DFT results

Ca3Fe7Si6O24 [No. 1] was studied in r²SCAN+U shifted to the HSE06 gap, where its refractive index at long wavelengths equals 1.92, its electronic permittivity equals 3.67, its refractive index at 589 nm equals 1.97, its birefringence at long wavelengths equals 0.003, its birefringence at 589 nm equals 0.007 and its onset of direct absorption at 1 per μm equals 2.53 eV.
CrCo4Ni [No. 123] was studied in r2SCAN, where its colour CIELAB (L*) equals 84, its colour CIELAB (a*) equals 3, its colour CIELAB (b*) equals 1 and its colour CIELAB (C*) equals 3.
Ag2FeSiS4 [No. 7] was studied in r2SCAN, where its electron density of states mass equals 5.0 m_e, its effective density of conduction states at 300 K equals 2.8e+20 per cm³, its distance to the next conduction band of its spin equals 0.02 eV, its hole mass equals 7.5 m_e, its hole density of states mass equals 6.9 m_e and its effective density of valence states at 300 K equals 4.6e+20 per cm³.
Within r²SCAN+rVV10, SrCoGa [No. 129] is found to have a field gradient Vzz (Sr) of -0.33 ×10²¹ V/m², a field gradient's asymmetry (Sr) of 0.00, a quadrupole coupling size (Sr) of 2.40 MHz, a highest NQR line (Sr) of 0.400 MHz, a field gradient Vzz (Co) of 3.37 ×10²¹ V/m² and a field gradient's asymmetry (Co) of 0.00.